Computed values

crystal & symmetry & case & theory & remark & formation energy [eV] \\
\hline
triclinic K3BiO4 & P-1 & neutral K vacancy (site 1 of 3), 32-atom cell, from the pure elements & PBEsol & - & 3.85 \\
rhombohedral Ca2RuAgO6 & R3 & neutral Ag vacancy, 40-atom cell, from the pure elements & r2SCAN & - & 1.70 \\
trigonal AuCu3Sn4 & P-3m1 & neutral Sn vacancy (site 2 of 4), 48-atom cell, from the pure elements & HSE06 & doubtful: it includes the strain energy of another functional's geometry & 1.43 \\
Fe14CoSi & Cmmm & neutral Fe vacancy (site 3 of 6), 32-atom cell, from the pure elements & r2SCAN & - & 2.32 \\
trigonal RbFeO6I & P312 & neutral Ar in an interstitial position, 27-atom cell, from the pure elements & LAK & doubtful: it includes the strain energy of another functional's geometry & 1.12 \\
CuBSSe & I212121 & neutral S-on-B antisite, 32-atom cell, from the pure elements & r²SCAN+D4 & - & 3.37 \\
Sn2Pt3SSe9 & P3m1 & neutral Se-on-Pt antisite (site 1 of 3), 45-atom cell, from the pure elements & r²SCAN+rVV10 & doubtful: it includes the strain energy of another functional's geometry & 2.09 \\
Sc3ZrSn2N2 & P3m1 & neutral N vacancy (next to 3 Sc and 3 Zr), 32-atom cell, from the pure elements & LDA & doubtful: it includes the strain energy of another functional's geometry & 5.29 \\